DFT results

- orthorhombic PdSe2 in Pbca, (100) surface, 12.6 Å film: DFT (PBEsol) density of states within about 0.2 eV of the Fermi level 0.484 states/eV per atom
- calcium gallium nitride CaGaN in P4/nmm, (100) facet, 8.8-Å-thick slab: DFT (PBE) density of states within about 0.2 eV of the Fermi level 0.202 states/eV per atom
- D019 Mg0.75Cd0.25, (0001) facet, 10.2-Å-thick slab: DFT (PBE) density of states within about 0.2 eV of the Fermi level 0.467 states/eV per atom
- zirconium tungsten ruthenium silicide Zr3WRu2Si3 in Amm2, (010) facet, 11.8-Å-thick slab: DFT (PBE) density of states within about 0.2 eV of the Fermi level 0.620 states/eV per atom
- Na-Cd compound NaCd in Pmmn: DFT (PBEsol) density of states within about 0.2 eV of the Fermi level 0.388 states/eV per atom
- Heusler TiFe2Sn in Fm-3m, (110) facet, 4.2-Å-thick slab: DFT (PBE) (remark: doubtful) density of states within about 0.2 eV of the Fermi level 1.613 states/eV per atom
- NiAs-type MoN in P63/mmc, (10-10) facet, 7.5-Å-thick slab: DFT (PBE) density of states within about 0.2 eV of the Fermi level 0.872 states/eV per atom
- cobalt nickel germanide Co2NiGe in Fm-3m, (110) facet, 7.9-Å-thick slab: DFT (PBEsol) density of states within about 0.2 eV of the Fermi level 1.192 states/eV per atom, spin polarisation near the Fermi level -48.32 %, largest spin moment on one atom 1.102 μB
- Pd-Au-Sn compound PdAuSn8 in C222, (010) facet, 17.4-Å-thick slab: DFT (PBEsol) (remark: doubtful) density of states within about 0.2 eV of the Fermi level 0.451 states/eV per atom
- scandium vanadium silicide ScVSi4 in F222, (110) facet, 4.2-Å-thick slab: vdW-DF-C09 density of states within about 0.2 eV of the Fermi level 0.579 states/eV per atom
- titanium niobium silicide TiNbSi4 in F222, (110) facet, 4.2-Å-thick slab: rev-vdW-DF2 density of states within about 0.2 eV of the Fermi level 0.749 states/eV per atom
- L11 PtPd, (11-20) facet, 5.5-Å-thick slab: DFT (PBEsol) density of states within about 0.2 eV of the Fermi level 1.926 states/eV per atom
- CSi3 in R3m, (11-20) surface, 8.3 Å film: WC density of states within about 0.2 eV of the Fermi level 0.289 states/eV per atom
- ordered W0.6Mo0.4 in Fmmm, (010) facet, 8.9-Å-thick slab: optB88-vdW density of states within about 0.2 eV of the Fermi level 0.845 states/eV per atom
- TiNbGeSi3 in C2, (100) facet, 6.3-Å-thick slab: DFT (PBEsol) density of states within about 0.2 eV of the Fermi level 0.601 states/eV per atom
- hafnium tantalum silicide HfTa2Si6 in C222, (001) facet, 19.9-Å-thick slab: DFT-LDA density of states within about 0.2 eV of the Fermi level 0.419 states/eV per atom
- hafnium tin oxide HfSnO4, thin film exposing the (010) face, ~10 Å slab cut parallel to {110} of the tetragonal parent structure, with Se occupying the outermost O sites: DFT (PBE) density of states within about 0.2 eV of the Fermi level 0.077 states/eV per atom
- Zn-Al compound Zn2Al3 in Immm, (001) facet, 21.2-Å-thick slab: DFT (PBEsol) density of states within about 0.2 eV of the Fermi level 0.362 states/eV per atom
- Fe-Co-Cu compound Fe2CoCu in Pmmm, (110) facet, 8.0-Å-thick slab: RPBE density of states within about 0.2 eV of the Fermi level 0.987 states/eV per atom, spin polarisation near the Fermi level -47.31 %, largest spin moment on one atom 2.616 μB
- LaNiBN in P4/nmm, (100) surface, 7.5 Å film: DFT (r2SCAN) density of states within about 0.2 eV of the Fermi level 0.474 states/eV per atom
- L12 PtNi3 in Pm-3m, (111) surface, 4.2 Å film: DFT (PBE) density of states within about 0.2 eV of the Fermi level 1.818 states/eV per atom, spin polarisation near the Fermi level -78.17 %, largest spin moment on one atom 0.762 μB
- 2H-TaS2 in P63/mmc, freestanding sheet, 2 monolayers: r2SCAN+D3(BJ) density of states within about 0.2 eV of the Fermi level 0.760 states/eV per atom
- titanium palladium silicide TiPdSi2 in Pmn21: DFT (r2SCAN) density of states within about 0.2 eV of the Fermi level 0.371 states/eV per atom
- PtNiSi2 in Pmc21, (010) surface, 5.8 Å film: r2SCAN+rVV10 (remark: doubtful) density of states within about 0.2 eV of the Fermi level 0.610 states/eV per atom